{"formula": "Sc(CH3NC(CH3)NCH2)(Me-amd) adsorbed on Sc/Si-terminated ScSi(010) (axes c < a < b)", "case": "Me-amd: N,N'-dimethylacetamidinate", "xc": "rev-vdW-DF2", "d_max(Sc-C) within the adsorbate [Å]": 2.53, "longest intra-adsorbate C-C bond length [Å]": 1.50}